Simulation summary

Formula  Symmetry  Case  Functional  Remark  Result
Au5Ag2Zn5  #12  -  hybrid DFT (HSE06)  -  density of electronic states g(E) within roughly 0.4 eV on either side of the Fermi level 0.249 states/eV per atom
Sn4Ge3  P1  neutral Ge vacancy (site 1 of 6), 28-atom cell  vdW-DF2  doubtful: a label or description may not fit the structure that was computed  density of electronic states g(E) within roughly 0.4 eV on either side of the Fermi level 0.289 states/eV per atom
Ag3In2GaSe6  #5  neutral antisite indium on the silver sublattice (site 1 of 4), 24-atom simulation cell  DFT (r2SCAN)  -  computed largest energy gap near the Fermi level 0.387 eV; computed HOMO-LUMO gap 0.387 eV
tetragonal CsSrCl3(100) slab  -  3.9-Å-thick slab  DFT (r2SCAN)  -  electron affinity χ 1.70 eV